First-principles data

r²SCAN+rVV10 gives SrTl₂Se₂ (R3̄m) an average atomic basin volume of thallium from Bader analysis of 31.8 Å^3, an average atomic basin volume of strontium from Bader analysis of 19.5 Å^3 and an average atomic basin volume of selenium from Bader analysis of 36.9 Å^3.

r2SCAN gives AlAu₈Cu₂ (C2/m) an average atomic basin volume of copper from Bader analysis of 11.2 Å^3, an average atomic basin volume of gold from Bader analysis of 18.6 Å^3 and an average atomic basin volume of aluminum from Bader analysis of 7.5 Å^3.

r2SCAN predicts that HfZrMoAu (P4mm) has an average atomic basin volume of hafnium from Bader analysis of 14.8 Å^3, an average atomic basin volume of zirconium from Bader analysis of 14.7 Å^3, an average atomic basin volume of molybdenum from Bader analysis of 21.6 Å^3 and an average atomic basin volume of gold from Bader analysis of 24.8 Å^3.

r²SCAN+rVV10 gives Ba₈As₅At (I4̄) an average atomic basin volume of barium from Bader analysis of 29.5 Å^3, an average atomic basin volume of arsenic from Bader analysis of 44.6 Å^3 and an average atomic basin volume of astatine from Bader analysis of 49.5 Å^3.